Calculated properties

Compound	Symmetry	System	Theory	Mean fractional phonon linewidth ⟨Γ/ω⟩ at T = 300 K from r²SCAN [%]
orthorhombic Ba₃Cu₂Sn₂Se₈	Fdd2	temperature: 300	Boltzmann equation in r²SCAN	12.1